With r2SCAN+D3(BJ)-ATM, we obtain for tetragonal Br5Fr2NbSe [I4mm] a conduction-band effective mass of 1.60 m_e.
With PBEsol, we obtain for monoclinic Mg7S2Se2Te3 [C2/m] (remark: doubtful) a conduction-band effective mass of 0.26 m_e.